Crystal & Case & Theory & Remark & Theoretical band center of the lowest spin-majority impurity band in the band gap, measured from the valence band maximum [eV] & Theoretical E$_{IB}$,bottom − E$_V$ for the lowest majority-spin impurity band in the gap [eV] & Theoretical majority-spin lowest impurity band in the gap, top above the valence band maximum [eV] & Fractional occupation of the lowest-energy majority-spin impurity band in the gap [%] & Fraction on Mo of the lowest majority-spin impurity band in the gap [%] & Projection onto Mo's neighbours of the lowest-lying spin-majority in-gap impurity band [%] \\
\hline
Mo_Ge-doped rutile-type GeO$_2$ (P42/mnm) at 6.25% Ge-site occupancy (2.2×10^21 cm^-3) & periodically repeated neutral dopants, lattice constants fixed at the undoped r2SCAN values, no SOC & r2SCAN & not checked against measurements & 1.04 & 0.93 & 1.12 & 100 & 79 & 7 \\